Calculated properties

We ran r²SCAN on Ta on the Al site in ordered In₀.₂₅Al₀.₇₅P in P4̄3m (alloy with ordered site occupancies) and found that its Bader charge of the Ta atom in charge state +2 is 1.76 e, its Bader charge of the Ta atom in charge state +1 is 1.61 e and its Bader charge of the Ta atom in charge state 0 is 1.42 e.